DFT results

an As vacancy with added 2 H near the interface of Al2O3 on Ga-terminated GaAs(001), 1.7 Å into the GaAs from interface 1, the upper cation-terminated (001) face of GaAs against Al2O3 by HISS (remark: one site in one model; one charge is only metastable; the same calculation in HSE06 missed its lab check) -> ε(-2/-3) − E_VBM, GaAs 1.79 eV